First-principles data

[r²SCAN] rubidium copper molybdenum sulfide RbCuMoS4 in #82: formation energy = -0.9 eV per atom
[r2SCAN+U] KCeTiO4 in P4/nmm: volume = 14 Å³ per atom
[r²SCAN] magnesium nickel oxide MgNi3O4 in #221: largest atomic moment = 1.57 μB, magnetisation = 0.00 T, lead of parallel spins over the best other order = -183 meV per magnetic atom
[r²SCAN] Gd-Ag-In compound Gd3Ag7In2 in #139: shear modulus = 19.1 GPa, Young's modulus = 53 GPa
[PBE] calcium oxide CaO2 in #191: volume = 12 Å³ per atom
[r2SCAN+U] Mn2Y3As2F7 in #44: density = 4.75 g/cm³, energy above competing phases = 37 meV/atom
[r²SCAN] Ag2PdBr6 in C2: formation energy = -0.4 eV per atom
[PBEsol] LaSbF8 in #66: density = 3.36 g/cm³